| formula | system | theory | remark | result |
|---|---|---|---|---|
| clean (100) surface of germanium with p(2×2) ordering of buckled dimers | surface Ge atom (bonded to 2 Ge, and to N of the adsorbate; 0.2 Å above the adsorbate-free surface's top heavy atom) beside reacted NH (inserted into a surface Ge-Ge bond), surface coverage 0.78 nm⁻² | r2SCAN ΔSCF on r2SCAN+rVV10 geometries | a 3p hole stands in for the 3d one; other products may be lower | core-level Ge 3d5/2 binding energy (from the vacuum level of the adsorbate-free surface, calibrated to one measured line) 33.67 eV; core-level Ge 3d5/2 binding-energy shift (relative to the substrate's own line) -0.13 eV; initial-state part of the Ge 3d5/2 shift (relative to the substrate's own line) -0.33 eV; final-state (screening) part of the Ge 3d5/2 shift (relative to the substrate's own line) 0.20 eV |
| (100) surface of Si0.5Ge0.5 with each dimer capped by OH at silicon and H at germanium, the groups alternating sides along the row | surface Ge atom (bonded to H and 2 Ge, and to Cl of the adsorbate; 1.6 Å below the adsorbate-free surface's top heavy atom) beside reacted Cl2 (split into Cl (on Ge) and Cl (on Si)), surface coverage 0.82 nm⁻² | HSE06 ΔSCF on r2SCAN+rVV10 geometries | one random arrangement of the alloy; a 3p hole stands in for the 3d one; other products may be lower | core-level Ge 3d5/2 binding energy (from the vacuum level of the adsorbate-free surface, calibrated to one measured line) 34.33 eV; core-level Ge 3d5/2 binding-energy shift (relative to the substrate's own line) 0.91 eV |